{"compound": "aluminium nitride (AlN)", "system": "oxygen at an interstitial site (O(i)), charge +1, 1 unpaired electron", "method": "GGA-PBEsol", "dNN(O–N) [Å]": 1.38, "O–N stretching force constant for the nearest N atom [eV/Å²]": 29.0, "dNN(O–Al) [Å]": 1.83, "O–Al stretching force constant for the nearest Al atom [eV/Å²]": 8.5, "O–Al distance to the 2nd nearest Al atom [Å]": 1.83, "O–Al stretching force constant for the 2nd nearest Al atom [eV/Å²]": 9.2}
{"compound": "near-surface H out-diffusion in Nb(110)", "system": "1.6 H atoms/nm², from its most stable site 2.15 to 4.3 Å deep to that up to 2.15 Å deep, no tunneling", "method": "r2SCAN+rVV10 + harmonic transition-state theory on rescaled rev-vdW-DF2 geometries and vibrations", "decimal logarithm of the rate constant k in reciprocal seconds at 200 °C": 9.7, "decimal logarithm of the rate constant k in reciprocal seconds at 300 °C": 10.4, "decimal logarithm of the rate constant k in reciprocal seconds at 400 °C": 10.8}
{"compound": "SiCl3N(CH3)2 adsorbed on the (111) facet of NiSi2 with Si as the terminating layer", "method": "r2SCAN+rVV10//rev-vdW-DF2", "remark": "the same calculation in rev-vdW-DF2 missed its lab check on binding energies", "harmonic ΔG_ads at 200 °C, 10 Pa [eV]": 0.72, "harmonic ΔG_ads at 300 °C, 10 Pa [eV]": 0.98, "harmonic ΔG_ads at 400 °C, 10 Pa [eV]": 1.25}
{"compound": "isolated neutral P–Cd atom pair", "system": "lowest electronic state found, the interaction energy over the bare nuclei's repulsion", "method": "scalar-relativistic r2SCAN", "remark": "not checked against measurements", "screening function χ at an internuclear separation of 0.6 Å": 0.0447, "screening function χ at an internuclear separation of 0.7 Å": 0.0321, "screening function χ at an internuclear separation of 0.8 Å": 0.0224, "screening function χ at an internuclear separation of 0.9 Å": 0.0153, "screening function χ at an internuclear separation of 1 Å": 0.0106, "screening function χ at an internuclear separation of 1.1 Å": 0.00742}
{"compound": "In-Ga-O in the amorphous phase (In:Ga at. ratio 1:2)", "system": "H atom (neighbours Ga at 1.72 Å (which has 4 O), Ga at 1.85 Å (4 O); nearest O at 2.32 and 2.40 Å) at an O vacancy holding two H (charge +2; as one H on metal and a hydroxyl; the missing O was bonded to 4 Ga; nearest metals Ga at 1.8 Å, Ga at 2.0 Å, Ga at 2.2 Å, Ga at 2.2 Å and Ga at 3.3 Å)", "method": "LAK on r2SCAN geometries", "remark": "such values missed their lab check, which had only other elements; a learned potential made the glass", "²H quadrupole coupling constant C_Q [MHz]": -0.039, "electric-field-gradient (EFG) asymmetry η": 0.60}
{"compound": "zinc(II) oxide (ZnO)", "space_group": "P63mc", "system": "wurtzite structure, in tension along [0001], other stresses relaxed", "method": "r²SCAN", "bond distance r_Zn–O (bond with the largest elongation, ε_tensile = 20%) [Å]": 3.104}
{"compound": "gaseous butylphosphonic acid (BuPO3H2)", "system": "C atom (bonded to 3 H and C), isolated molecule", "method": "r2SCAN ΔSCF on r2SCAN+rVV10 geometries", "EB(C 1s) (E_vac = 0, calibrated to one experimental line) [eV]": 290.63, "XPS chemical shift of C 1s vs. C bonded to 4 H in CH4(g) [eV]": -0.22, "initial-state contribution to the carbon 1s chemical shift from carbon with 4 bonded hydrogen neighbours in CH4 vapour [eV]": 0.35, "final-state term of ΔBE(C 1s) vs. gas-phase CH4 (reference C bonded to 4 H) [eV]": -0.57}
{"compound": "gas-phase ligand-exchange intermediate (reactants Co(CH2CHCH2)(CO)3 + Al(CH3)2Cl, products CoCl(CO)3 + Al(CH2CHCH2)(CH3)2)", "system": "singlet, with both the old and the new bonds", "method": "ωB97X-D3(BJ)", "Al-C bond distance (bond that forms during the reaction) [Å]": 2.22, "Mayer bond order (MBO) of the Al–C bond created during the reaction": 0.69}
{"compound": "gas-phase electron-impact dissociative ionization RhF + e⁻ → F⁺ + Rh + 2e⁻", "method": "r2SCAN-D4//ωB97X-D3(BJ)", "remark": "not checked against measurements; an electronic state is unsure; a ground state's spin is unsure; an atom's spin-orbit lowering may be too small", "0 K thermochemical limit for the reaction [eV]": 21.56}
{"compound": "reaction cyclo[CH(Si)CHCHCHCH]* → (Cp)* + Si* on Si-terminated C49-TiSi2(021) (axes a < c < b)", "method": "optB88-vdW//rev-vdW-DF2", "remark": "not checked against measurements", "energy of reaction with all species adsorbed separately [eV]": 0.06}
{"compound": "hydroxyl-covered monoclinic HfO2(-111) with OH densities of 2.3 nm⁻² (terminal) and 2.3 nm⁻² (bridging)", "system": "Hf atom (in C8H21HfN2O; bonded to 2 N and O, and to 2 O of the surface) of the adsorbed product of the step O-Hf(NEt2)3* + H2O → O-Hf(NEt2)2(OH)* + HNEt2 (earlier: Hf(NEt2)4 binds at O-H and loses NEt2 as HNEt2), coverage 0.76 per nm²", "method": "PBEsol ΔSCF on r2SCAN+rVV10 geometries", "remark": "its lab check passed, but had no case like this; its calibration, in a metal, may not carry over; the product may have lower forms; less sure for a transition metal in a compound", "EB(Hf 4f7/2) (adsorbate-free surface E_vac = 0, calibrated to one experimental line) [eV]": 20.57}
{"compound": "gaseous Ir(PF3)", "system": "name: (trifluorophosphine)iridium", "method": "ωB97M-V//ωB97X-D3(BJ)", "remark": "not checked against measurements", "vertical ionization energy [eV]": 8.48, "adiabatic ionization potential [eV]": 8.20}
{"compound": "gaseous MoO(OH)ClI2", "method": "ωB97X-D3(BJ)", "total dipole moment [D]": 1.48}
{"compound": "Si", "space_group": "Fd-3m", "system": "ordered alloy with Be on 1 of 16 Si sites, neutral Si15Be cell of symmetry F-43m, in shear on (111) along [11-2], other stresses relaxed", "method": "r²SCAN", "bond distance r_Si–Be (bond with the largest elongation, shear strain 0%) [Å]": 2.256, "bond distance r_Si–Be (bond with the largest elongation, shear strain 1.4%) [Å]": 2.255, "bond distance r_Si–Be (bond with the largest elongation, shear strain 3.5%) [Å]": 2.244, "bond distance r_Si–Be (bond with the largest elongation, shear strain 7%) [Å]": 2.245, "bond distance r_Si–Be (bond with the largest elongation, shear strain 10.5%) [Å]": 2.245, "bond distance r_Si–Be (bond with the largest elongation, shear strain 14%) [Å]": 2.254}
{"compound": "reconstructed fluorinated rutile TiO2(110) surface bearing both bridging and terminal F, with 5.2 HF adsorbed per nm²", "system": "1.15 nm² cell", "method": "r2SCAN+rVV10", "remark": "a rebuilt layer, which a real surface needn't reach; sensitive to the slab's thickness", "mean Bader charge per added hydrogen atom bonded to 1 O [e]": 0.65, "d_H-O (avg.), added H bound to 1 O [Å]": 0.973}
{"compound": "TiCl4 on H-covered Ru(0001) (θ_H = 1 ML, fcc hollows)", "system": "coverage 0.99 per nm², intact", "method": "r2SCAN+rVV10", "remark": "not checked against measurements", "E_ads (negative for stable adsorption) [eV]": -0.49}
{"compound": "hydroxylated m-ZrO2(-111) with 4.5 × 10¹⁴ bridging OH/cm²", "system": "reaction Ru(tmm)(CO)3 → Ru(tmm)(CO)2* + CO (Ru(tmm)(CO)3 = tricarbonyl(trimethylenemethane)ruthenium), 1.33 nm² cell", "method": "optB88-vdW//r2SCAN+rVV10", "remark": "not checked against measurements", "reaction energy before product desorption, relative to the separated reactants [eV]": 0.32, "overall energy change of reaction from isolated reactants to isolated products [eV]": 0.43, "byproduct desorption energy, E_des [eV]": 0.11}
{"compound": "amorphous mixed oxide of indium, gallium and zinc in the atomic proportions 1:1:2", "system": "O atom (bonded to 1 Ga and 3 Zn; 2.87 Å from the defect) at an O vacancy (charge 0; the missing O was bonded to 2 Ga and 1 Zn; nearest metals Ga at 1.4 Å, Ga at 1.4 Å, Zn at 2.1 Å, In at 3.1 Å and Zn at 3.2 Å)", "method": "HSE06 on r2SCAN geometries", "remark": "such values missed their lab check; a learned potential made the glass", "nuclear quadrupole coupling constant C_Q of ¹⁷O [MHz]": -2.69}
{"compound": "4H-SiC (space group P6₃mc) with 1.56% of the C atoms replaced by Sn (7.6×10²⁰ cm⁻³)", "system": "periodic array of neutral dopants, site beside 4 Si (hexagonal), at the undoped r2SCAN lattice, site symmetry 3m, no spin-orbit coupling", "method": "LAK on r2SCAN geometries", "remark": "not checked against measurements; another form is close in energy, and other methods may prefer it", "energy shift on doping of the lowest component of the split conduction band minimum [eV]": -0.249, "CB-edge spectral weight in the lowest split level [%]": 27, "change in energy on doping of the second-lowest level arising from the conduction band edge splitting [eV]": 0.026, "spectral weight of the second-lowest CBM-derived level [%]": 69}
{"compound": "SiClN(C(CH3)(NCH3))(CH3)(ads) on Ni2Si(100) with Ni surface termination (δ phase, axis convention b < a < c)", "method": "RPBE//rev-vdW-DF2", "remark": "the same calculation in rev-vdW-DF2 missed its lab check", "formation energy referenced to gas-phase CH4, NH3, SiH4, HCl and H2 [eV]": 3.36}
{"compound": "gas-phase reaction Ba(dmae)2 → Ba(dmae) + dmae", "system": "dmae: 2-dimethylaminoethoxo", "method": "a collision-limit estimate on r2SCAN-D4//PBE0-D3(BJ)", "remark": "not checked against measurements", "common logarithm of an upper bound on the high-pressure-limit rate constant in s⁻¹ at 200 °C": -22.1, "common logarithm of an upper bound on the high-pressure-limit rate constant in s⁻¹ at 300 °C": -14.5, "common logarithm of an upper bound on the high-pressure-limit rate constant in s⁻¹ at 400 °C": -9.2}
{"compound": "the gas-phase oxidative addition Ru(CO)3 + SiH2Cl2 → RuH(SiHCl2)(CO)3", "method": "PBE0-D3(BJ)//ωB97X-D3(BJ)", "remark": "the same calculation in ωB97M-V missed its lab check on transition metals' reaction enthalpies", "ΔH_rxn at 298 K [kJ mol⁻¹]": -187.0}
{"compound": "Ruddlesden-Popper Sr5Ti4O13", "system": "(001) film at +3% biaxial strain, space group Cmc21, the ideal Ruddlesden-Popper cell's axes a ≤ b", "method": "LDA", "remark": "the same calculation in PBEsol on the r2SCAN+rVV10 structure missed its lab check", "ion-clamped dielectric constant in the a direction": 5.38, "ε∞ along b": 5.38, "optical dielectric constant along the c axis": 5.53}
{"compound": "the aqueous cleavage of the Si-Si bond of SiH2(OH)-SiH2F (a cluster model of silicon) by OH⁻", "system": "3 further explicit waters, etchant at 1 mol/L, associative path", "method": "LC-ωPBE-D3(BJ)/SMD//B3LYP-D4", "remark": "this method missed its lab check", "free energy of the pre-reaction complex with respect to the isolated reactants at 25 °C [kJ mol⁻¹]": -7.3, "ΔG at 25 °C from the separated reactants to the first transition state (Si–O bond formation with hydrogen transfer) [kJ mol⁻¹]": 37.8, "Gibbs energy change from the separated reactants to the first intermediate (adduct) at 25 °C [kJ mol⁻¹]": -0.7, "G(TS2) − G(separated reactants) for the Si–Si bond-breaking step at 25 °C [kJ mol⁻¹]": 34.8, "Gibbs energy of the 2nd intermediate with respect to the infinitely separated reactants at 25 °C (bond ruptured, new group attached to the centre) [kJ mol⁻¹]": 5.4, "Gibbs free energy of TS3 (H transfer) relative to the separated reactants at 25 °C [kJ mol⁻¹]": 5.4}
{"compound": "In-Ga-O in the amorphous phase (In:Ga at. ratio 3:1)", "system": "In atom (bonded to 6 O; 3.64 Å from the defect) at an O vacancy (charge +2; the missing O was bonded to 3 In and 1 Ga; nearest metals Ga at 1.9 Å, In at 2.3 Å, In at 2.5 Å, In at 2.5 Å and In at 3.4 Å)", "method": "r²SCAN", "remark": "not checked against measurements; a learned potential made the glass; includes a lasting rearrangement of the glass; without the cell's charged background, about 0.2 eV higher per unit of positive charge; with the core hole its sign may differ", "initial-state ΔBE(In 1s) vs. the In mean in the defect-free film [eV]": -0.31, "ΔEB(In 1s, initial state) with respect to the same site in the defect-free cell [eV]": -0.39}
{"compound": "InGaZnO4 (amorphous, low density, 5.53 g/cm³)", "system": "Zn atom (bonded to 4 O; to 3 O without the defect; 2.94 Å from the defect) at interstitial H (charge -1; as H on metal; nearest metals In at 1.8 Å, In at 2.1 Å, Zn at 2.9 Å, In at 3.4 Å and In at 3.5 Å)", "method": "LAK on r2SCAN geometries", "remark": "such values missed their lab check; a learned potential made the glass; usually not the lowest form at this charge; the sign means little, as η is near 1", "nuclear quadrupole coupling constant C_Q of ⁶⁷Zn [MHz]": 45.1}
{"compound": "amorphous mixed oxide of indium, gallium and zinc in the atomic proportions 3:1:1", "system": "O atom (bonded to 2 In and 2 Zn; to 1 In and 3 Zn without the defect; 1.76 Å from the defect) at an O vacancy (charge +2; the missing O was bonded to 2 In and 2 Zn; nearest metals In at 2.0 Å, Zn at 2.3 Å, Zn at 2.3 Å, In at 3.0 Å and Zn at 3.4 Å)", "method": "LAK on r2SCAN geometries", "remark": "such values missed their lab check; a learned potential made the glass; includes a lasting rearrangement of the glass", "nuclear quadrupole coupling constant C_Q of ¹⁷O [MHz]": -0.57}
{"compound": "polar o-HfO2 with 6.25% of the cations replaced by Ce", "system": "(001) film at -2% biaxial strain, one quasi-random Hf30Ce2O64 cell", "method": "r²SCAN", "remark": "not checked against measurements", "tr(ε^S)/3 (static, relative)": 21.2, "low-frequency dielectric constant along the growth direction at constant strain": 22.6, "tr(ε∞)/3": 4.87, "εaa(0) at fixed strain, a being the long axis": 18.8, "constant-strain static dielectric constant, b-axis component": 22.3, "clamped static relative permittivity along the polar axis c": 22.6}
{"compound": "surface reaction TaBr5(ads) + AlCl3(ads) → AlBrCl3(ads) + TaBr4(ads) on Al-terminated Al3Ta(110)", "method": "optB88-vdW//rev-vdW-DF2", "remark": "this method puts whole depositions too far uphill", "energy of reaction with all species adsorbed separately [eV]": -0.89}
{"compound": "S at the Σ9 symmetric tilt GB in bcc Mo with boundary plane (221) and tilt axis [1-10]", "system": "substituting for Mo, 1.12 solute atoms per nm²", "method": "PBEsol + Landauer transport", "remark": "the same calculation in r2SCAN missed its lab check on pure metals' clean boundaries; may not be converged", "solute-induced increase in specific grain boundary resistance [fΩ m²]": 0.013, "area-normalized resistance [fΩ m²]": 0.859, "⟨R⟩, average electron reflection probability [%]": 51.5, "area-normalized Landauer conductance [×10¹⁵ S/m²]": 0.6002}
{"compound": "metallic rhodium (Rh)", "system": "averaged over orientations, single crystal with fully diffuse surfaces", "method": "r2SCAN+SOC + a Boltzmann size-effect model", "remark": "not checked against measurements", "resistivity of a 5 nm wide square wire at 295 K [uOhm cm]": 11.2, "resistivity of a 10 nm wide square wire at 295 K [uOhm cm]": 7.93, "resistivity of a 20 nm wide square wire at 295 K [uOhm cm]": 6.28, "resistivity of a 50 nm wide square wire at 295 K [uOhm cm]": 5.35}
{"compound": "two-layer HfS2 in antiparallel alignment with one layer translated half the way from AbC AcB to AbC BaC stacking", "system": "at -2% biaxial strain, sites lettered from the bottom, anions in capitals", "method": "LDA", "remark": "not checked against measurements", "energy measured from that of the AbC AcB stacking sequence [meV per unit cell]": 10.20, "interlayer distance between facing atomic planes [Å]": 2.955}